Crystal  Space group  System  Functional  Remark  Result
Cu (copper)  Fm-3m  Ir substituting for Cu at an extrinsic stacking fault (ESF) on (111)  DFT (r2SCAN)  not checked against measurements  segregation energy (on the site nearest the fault plane, negative if bound) 0.027 eV; segregation energy (on the lowest site near the fault, negative if bound) 0.009 eV
HfCl3 (hafnium trichloride)  P63/mcm  -  rev-vdW-DF2  has imaginary modes; open d shells are described poorly without a U  shortest Cl-Hf distance 2.526 Å; shortest Hf-Hf distance 2.966 Å
bare TiN(100)  -  recoil ejection of Ti from the surface, kick along the outward normal to the Ti atom, which has 5 Ti-N bonds to the surface and lies 0.16 Å below the highest atom, 0.71 nm² cell at 0 K  DFT (r2SCAN)  not checked against measurements; the free atom's calculated spin isn't the real one's  frozen-atom removal energy (to take neutral Ti far away with every atom frozen) 9.31 eV
MoP (molybdenum phosphide)  P-6m2  freestanding 0.84-nm-thick (10-10)-oriented thin film, 6 atomic planes, asymmetric terminations, P-terminated upper surface with an ordered array of 9.7 N adatoms per nm², 300 K, current parallel to [0001], site-projected within atomic spheres  DFT (r2SCAN)  the adsorbed layer is unstable against desorbing as molecules  share of the ballistic conductance (on the adsorbed N) 10.1 %; share of the ballistic conductance (layer 1 from the top, P) 11.8 %; share of the ballistic conductance (layer 2 from the top, Mo) 25.0 %; share of the ballistic conductance (layer 3 from the top, P) 1.3 %; share of the ballistic conductance (layer 4 from the top, Mo) 14.1 %; share of the ballistic conductance (layer 5 from the top, P) 2.4 %